formula; space group; case; functional; remark; result
CaLa2MoO6; P21/c; (010) surface, ending in O over O and LaO, from the bulk band edges; HSE06; -; electron affinity χ 2.21 eV
GaO; P4₁2₁2, tetragonal; O-site vacancy; r2SCAN with HSE06 band edges; -; "zero-phonon energy for electron capture at a centre of charge +2 3.20 eV; structural relaxation energy after a defect of charge +2 captures an electron 1.44 eV; average phonon energy ⟨ħω⟩ for electron trapping at a defect of charge +2 28 meV; S (Huang–Rhys, lower bound) for e⁻ capture at q = +2 51.2; classical ΔE_b for nonradiative electron capture at charge +2 0.54 eV; luminescence peak if a centre of charge +2 captures an electron radiatively 1.76 eV"
cubic Ti₂C; -; dilute Sb impurity; r2SCAN; "it replaces Ti; with a chemical potential of 0.0 eV for the replaced atom"; enthalpy of dissolution of the solute from its elemental form 3.18 eV
NiMn0.75Cu0.25F6; R-3; random alloy; r2SCAN+U; -; volume 11.4 Å^3/atom
CuAsO₄; C2/m, monoclinic; Co-on-Cu substitution; HSE06; further charges may be stable; "(0/+) level relative to the valence band maximum 0.08 eV; (0/+) level's depth below the conduction band minimum 2.07 eV"
hP12-WB₂ (101̄2) surface; -; W termination above B; r2SCAN; -; E_surf 2.44 J m-2
Zn₄Pd₁₃La₆; Im3̄m, cubic; neutral Pd-site vacancy, Wyckoff 2a, (x, y, z) = (0, 0, 0), Pd-rich chemical potentials; r2SCAN; -; "defect formation energy without geometry optimisation 1.79 eV; ΔM_net 0.0 μB"
α-PbO2-type GeO₂; -; Ge-site vacancy; r2SCAN with HSE06 band edges; further charges may be stable; 300 K emission peak width (FWHM) for capture of a VBM hole by the -2 charge state 0.48 eV
GaNi₂Ba₂; R3̄m, rhombohedral; -; r2SCAN+rVV10; -; "saturation magnetic polarisation J_s 0.079 T; spin polarization P at the Fermi energy 1 %"
ReBa₂LiN₄ (1 0 1̄) surface; P2₁/m, monoclinic; Ba termination above Li; r2SCAN; -; surface relaxation Δz of the outer Ba atoms (relative to the slab center, outward positive) -0.07 angstrom
alpha-quartz SiO2; P3221; Mg on Si's site next to S on O's site; r2SCAN; Mg_Si–S_O(+1) may not be converged; "metastable (+/2+) level relative to the valence band maximum 1.55 eV; metastable (0/+) level relative to the valence band maximum 1.85 eV"
PtFe₇ (1 0 0) surface; Im3̄m, cubic; 4 Fe termination above Fe₃Pt; r2SCAN; -; electron work function 3.64 eV